{"formula": "Cu(100) (clean surface)", "case": "ordered monolayer of the carboxylic acid C9H18O2 (R-COOH → RCOO* + ½ H2, R = octyl), 5.26 molecules per square nanometre, with 2 in the computational cell", "xc": "rev-vdW-DF2", "remark": "this kind of calculation missed its lab check; such tilts were far too large", "mean θ_tilt (tail axis to surface normal) [deg]": 31.5}
{"formula": "hydrogen-terminated silicon (111) surface with a single hydrogen atom on every outermost silicon atom", "case": "ordered monolayer of the alkyne C8H6 (Si-H* + R-C≡CH → Si-CH=CHR*, R = phenyl), 3.13 molecules per square nanometre, with 2 in the computational cell", "xc": "rev-vdW-DF2", "remark": "this kind of calculation missed its lab check; such tilts were far too large", "mean θ_tilt (tail axis to surface normal) [deg]": 4}
{"formula": "W(110) (clean surface)", "case": "ordered monolayer of the thiol C12H10S (R-SH → RS* + ½ H2, R = biphenyl-4-yl), 4.04 molecules per square nanometre, with 2 in the computational cell", "xc": "rev-vdW-DF2", "remark": "this kind of calculation missed its lab check; such tilts were far too large", "mean θ_tilt (tail axis to surface normal) [deg]": 30}
{"formula": "bare monoclinic HfO₂(1̄11) substrate", "case": "ordered monolayer of the phosphonic acid C11H23O3P (R-PO(OH)2 → RPO3H* + H*, R = undec-10-enyl, H* on a surface anion), 4.58 molecules per square nanometre, with 2 in the computational cell", "xc": "rev-vdW-DF2", "remark": "this kind of calculation missed its lab check; such tilts were far too large; a proton has passed between the heads, so the equation gives their average form", "mean θ_tilt (tail axis to surface normal) [deg]": 18}
{"formula": "clean TiN(100) surface", "case": "ordered monolayer of the phosphonic acid C10H6F17O3P (R-PO(OH)2 → RPO3* + H2, R = 1H,1H,2H,2H-perfluorodecyl), 3.74 molecules per square nanometre, with 2 in the computational cell", "xc": "rev-vdW-DF2", "remark": "this kind of calculation missed its lab check; such tilts were far too large", "mean θ_tilt (tail axis to surface normal) [deg]": 25}
{"formula": "pristine (101) face of TiO₂ in the anatase structure", "case": "ordered monolayer of the thiol C6H6S (R-SH → RS* + H*, R = phenyl, H* on a surface anion), 3.45 molecules per square nanometre, with 2 in the computational cell", "xc": "rev-vdW-DF2", "remark": "this kind of calculation missed its lab check; such tilts were far too large", "mean θ_tilt (tail axis to surface normal) [deg]": 51.5}
{"formula": "clean Cu₂O(111) surface", "case": "ordered monolayer of the carboxylic acid C9H18O2 (R-COOH → RCOO* + H*, R = octyl, H* on a surface anion), 4.84 molecules per square nanometre, with 3 in the computational cell", "xc": "rev-vdW-DF2", "remark": "this kind of calculation missed its lab check; such tilts were far too large; a non-stoichiometric surface may be more stable; not every molecule is bonded to the surface; protons moved, so the layer isn't quite the equation's product; includes a rearrangement of the surface", "mean θ_tilt (tail axis to surface normal) [deg]": 37}
{"formula": "α-quartz SiO2(0001) with 9.7 geminal silanols per nm²", "case": "ordered monolayer of the aminosilane C12H29NSi (O-H* + R-SiMe2(NMe2) → O-SiMe2R* + HNMe2, R = octyl), 2.44 molecules per nm², 2 per cell", "xc": "rev-vdW-DF2", "remark": "this kind of calculation missed its lab check; such tilts were far too large", "mean θ_tilt (tail axis to surface normal) [deg]": 61.5}